First-principles data

formula  space group  case  theory  result  experimental value
orthorhombic perovskite BaTiO3  -  +3% [010] uniaxial strain  PBE  lowest Γ-point phonon frequency excluding acoustic modes (imaginary reported as negative) 130.3 cm⁻¹; mean high-frequency relative permittivity 5.288; n∞ (orientational average) 2.300  unstrained BaTiO3 (P4mm): electronic permittivity = 5.4; unstrained BaTiO3 (orthorhombic, Amm2): refractive index = 2.395 (at 589 nm, least principal value)
tetragonal BiOCl  P4/nmm, no. 129  pressure: 2 GPa  PET-OMat-S+D3(BJ) (machine-learned potential)  lowest Γ-point phonon frequency excluding acoustic modes (imaginary reported as negative) 76.06 cm⁻¹  -